When InGaNSb (P3m1, No. 156) is calculated with r²SCAN, the V/N is 21 A^3/atom.
We ran SCAN on the sodium lead rhodium hydride NaPbRhH₆ (F4̄3m, No. 216) and found that its directionally averaged hole effective mass (harmonic mean) is 1.006 m₀.
When Zr₄P₃O (Cmmm, No. 65) is calculated with LAK, the electronic DOS in a window of about ±0.2 eV centered on the Fermi energy is 0.510 states/eV per atom.
When Sc₄GeSe₃ (Cmmm, No. 65) is calculated with PBEsol, the K0 is 86 GPa.
When C3F6 (P-1) (at 1 GPa) is calculated with HSE06+D3(BJ) (remark: without LO-TO splitting), the top zone-centre optical mode is 1860 1/cm.
We ran HSE06 on the barium magnesium gold silicide BaMgAuSi₂ (I4̄m2, No. 119) and found that its electronic DOS in a window of about ±0.2 eV centered on the Fermi energy is 0.225 states/eV per atom.
When CoCuAl intermetallic (I4mm, No. 107) (ε = +1.5% along [100], all other strain components zero) is calculated with LDA, the electronic DOS in a window of about ±0.2 eV centered on the Fermi energy is 0.496 states/eV per atom and the mean magnitude of the group velocity on the Fermi surface is 3.819 10⁵ m/s.
When Fe₃Co₄Pd₃ intermetallic (P3m1, No. 156) is calculated with HSE06, the calculated band gap Eg is 0.0 eV.
We ran rev-vdW-DF2 on MgCN₂ (C2/m, No. 12) and found that its formation energy is -0.7 eV per atom. When MgCN2 (R-3m) is measured, the formation enthalpy is -61 kcal/mol, or -0.661 eV/atom (298 K).
When chalcopyrite CdGeP₂ (biaxial ε∥ = +0.8%, (110) plane) is calculated with LDA, the calculated band gap Eg is 0.6 eV. Measurements on unstrained CdGeP2 (I-42d) find a band gap of 1.8 eV.
When the manganese rhenium oxide MnRe₂O₈ (P3̄m1, No. 164) is calculated with HSE06+BSE (remark: not the ground state), the Eb^exc of the direct-exciton ground state is 1.285 eV, the energy of the first bright exciton is 2.779 eV and the refractive index at 589 nm including excitonic effects is 2.065.
When the molybdenum manganese telluride MoMnTe₄ (P3̄m1, No. 164) is calculated with rev-vdW-DF2, the electronic DOS in a window of about ±0.2 eV centered on the Fermi energy is 0.535 states/eV per atom, the spin polarization near the Fermi level is -22.28 % and the maximum local spin moment is 2.660 μB.
We ran HSE06 on the cadmium oxide CdO (Fm3̄m, No. 225) (biaxial ε∥ = +2%, (001) plane) (remark: doubtful) and found that its calculated band gap Eg is 0.7 eV. Experiment gives unstrained CdO (Fm-3m) an optical gap of 2.3 eV.
When Al₈N₂P₄SbAs (Fmm2, No. 42) (uniaxial strain ε = +1.5% along [001]) is calculated with PET-OMat-S (machine-learned potential), the strain energy is 0.973 meV/atom and the stress along the uniaxial loading direction (positive for tension) is 1.069 GPa.
When InGa₇Se₇S (P3m1, No. 156) (P = 3 GPa) is calculated with PET-OMat-S+D3(BJ) (machine-learned potential), the V/N is 23 A^3/atom.
We ran r2SCAN+rVV10 on Mo2SnS2Se4 (P3m1) and found that its V/N is 22 A^3/atom.
When LaLuP2 (P4/mmm) is calculated with r²SCAN, the calculated band gap Eg is 0.0 eV.
When ordered In₀.₈Ga₀.₂As (I4̄, No. 82) is calculated with MGGAC, the effective mass of electrons is 0.07 m₀.
We ran HSE06+D3 on AuS₂Cl (C222₁, No. 20) (ε = +1% along [100], all other strain components zero) and found that its strong-absorption onset (α = 10 μm⁻¹) is 1.988 eV, its power reflection coefficient at 589 nm is 37.16 %, its refractive index n (λ = 589 nm) is 3.914, its extinction coefficient k at 589 nm is 0.875, its refractive index n (λ = 193 nm) is 2.153 and its extinction coefficient k at 193 nm is 0.819.
When Fe₂PtNi₄ intermetallic (Imm2, No. 44) is calculated with BEEF-vdW, the calculated band gap Eg is 0.0 eV.
When Zr4PtCu (I422) is calculated with LDA (VWN), the electronic DOS in a window of about ±0.2 eV centered on the Fermi energy is 1.127 states/eV per atom.
We ran PBEsol+U on Mg₃BeN₂O (P4/mmm, No. 123) and found that its V/N is 10 A^3/atom.
We ran HSE06+D3 on n-butane (C₄H₁₀) (-3.6% (001) biaxial strain, out-of-plane dimension fixed) and found that its average nearest-neighbor distance is 1.092 Å, its d_min(C–first shell) is 1.090 Å and its longest center-to-vertex distance in the C coordination polyhedron is 1.096 Å.
We ran TASK on the cesium mercury scandium chloride CsHgScCl₆ (P312, No. 149) (remark: doubtful) and found that its directionally averaged hole effective mass (harmonic mean) is 6.436 m₀.
When Mg₂ZrAu intermetallic (I4/mmm, No. 139) is calculated with r2SCAN-L, the electronic DOS in a window of about ±0.2 eV centered on the Fermi energy is 0.410 states/eV per atom.
When the manganese rhodium antimonide Mn₂Rh₃Sb (P3̄m1, No. 164) (+3% (0001) biaxial strain, out-of-plane dimension fixed) is calculated with PBEsol+DMFT, the maximum long-time d-shell magnetic moment in the paramagnetic phase is 4.039 μB and the instantaneous d-shell moment (maximum over sites) is 4.124 μB.
When the calcium aluminum arsenide CaAl₂As₂ (R3̄m, No. 166) (+3.6% shear deformation between [11̄00] and [112̄0]) is calculated with HSE06, the calculated minimum vertical band gap is 1.554 eV, the strain energy is 4.776 meV/atom and the stress in shear is 1.829 GPa.
We ran optB88-vdW on FeCo₄Pt intermetallic (P6/mmm, No. 191) (+3% shear deformation between [0001] and [112̄0]) and found that its electronic DOS in a window of about ±0.2 eV centered on the Fermi energy is 0.850 states/eV per atom, its spin polarization near the Fermi level is -67.87 % and its maximum local spin moment is 2.655 μB.
When C₂₀H₁₆Br₂ (P1̄, No. 2) (+1.6% (001) biaxial strain, out-of-plane dimension fixed) is calculated with r2SCAN+D3(BJ) (remark: doubtful), the directionally averaged hole effective mass (harmonic mean) is 5.841 m₀.
We ran HSE06+D3 on CH₄N₂Se (P4̄2₁m, No. 113) (biaxial ε∥ = +2%, (001) plane) and found that its lattice constant a is 6.369 Å, its c lattice constant is 5.715 Å, its ρ_calc is 1.763 g/cm³, its average nearest-neighbor distance is 1.159 Å, its d_min(Se–first shell) is 1.861 Å and its longest center-to-vertex distance in the Se coordination polyhedron is 1.861 Å.
When Au2Cu3 (I4/mmm) is calculated with EAM (force field), the frequency of the lowest Γ-point optical mode (negative values denote imaginary frequencies) is 77.39 1/cm.
We ran r²SCAN on RbKH2S2O6 (P1) (-3% uniaxial strain along [001]) and found that its strain energy is 1.525 meV/atom and its stress along the uniaxial loading direction (positive for tension) is -0.947 GPa.